DFT results

| formula | case | method | remark | result |
|---|---|---|---|---|
| bare TiN(100) | reaction [C5H7O2]* + MoCl5 → Cl* + [C5H7O2]MoCl4* at a full inhibitor layer of acetylacetone (enol) (bound by Hacac → C5H7O2* + ½ H2; 3.4 per nm²), 1.78 nm² cell, gas at 10 Pa | transition-state theory on rev-vdW-DF2//r2SCAN+rVV10 | not checked against measurements; each molecule is taken to wait as the bound ion; from a constrained structure, not a true saddle; the adsorbed precursor is ionized, so this holds only at about one per cell; with estimated vibrations | log10 of the forward rate constant from the adsorbed state (s⁻¹) at 400 °C -7.2 |
| adsorbate-free CoSi2(111) cut to expose an intact Si-Co-Si sandwich layer | Si atom (in C2H8NSi; bonded to 2 H and N, and to Co of the surface) of reacted SiH3(NMe2) (split into C2H8NSi (on Co and Si) and H (on Co and Si)), θ = 0.91 nm⁻² | r2SCAN ΔSCF on r2SCAN+rVV10 geometries | its lab check passed, but had no case like this; other products may be lower | BE(Si 2p3/2) relative to the Fermi edge with single-line experimental calibration 100.16 eV; ΔBE(Si 2p3/2) vs. the substrate peak 0.77 eV; Si 2p3/2 XPS shift due to initial-state effects, measured from the substrate's own peak 0.04 eV; final-state contribution to the Si 2p3/2 core-level shift relative to the substrate peak 0.73 eV |
| monoclinic (P21/c) Hf0.25Zr0.75O2 with Ge on 3.12% of the cation sites | stress-free, one quasi-random Zr24Hf7GeO64 cell | r2SCAN meta-GGA | not checked against measurements | direction-averaged optical permittivity 4.77 |
| tetragonal HfO2 (P42/nmc) with cation sites 3.12% occupied by Si and O sites 3.12% vacant, uncompensated | 0 GPa, Hf31SiO62 quasirandom supercell, single configuration | r2SCAN+rVV10 | this method missed its lab check | ΔE relative to the polar Pca2_1 phase 35.0 meV per formula unit |
| gaseous Rh(acac)(CO) | name: (acetylacetonato)(carbonyl)rhodium | binary-encounter-Bethe (BEB) theory on Hartree-Fock orbitals with an ωB97M-V threshold | not checked against measurements; Hartree-Fock's electronic state may differ from DFT's | maximum total electron-impact ionization cross section 22.0 Å²; position of the maximum in the electron ionisation cross-section 84 eV |
| reaction Ru(acac)2(CO)2* → Ru(acac)2(CO)* + CO* on Ru(0001) | acac: acetylacetonate | harmonic transition-state theory on RPBE//rev-vdW-DF2 | the reactant is unbound in this method, so this means little | log10 kf(200 °C) in s⁻¹ 12.0; log10 kf(300 °C) in s⁻¹ 12.2; log10 kf(400 °C) in s⁻¹ 12.3 |
| gaseous RuEt(CO) | name: carbonyl(ethyl)ruthenium | ωB97M-V//ωB97X-D3(BJ) | - | ground-state spin multiplicity (2S + 1) 2 |
| polar orthorhombic (Pca21) ZrO2 with Mg on 3.12% of the cation sites and compensating vacancies on 1.56% of the O sites | (111) film at +3% biaxial strain, one quasi-random Zr31MgO63 cell, single domain, axis 1 the long one and 3 along the polarization as counted from fluorite | DFT (PBEsol) | not checked against measurements; the polar phase is strongly distorted | e33 -1.13 C m⁻²; e31 -1.51 C m⁻²; e32 -2.10 C m⁻²; e15 -0.15 C m⁻²; e24 1.02 C m⁻² |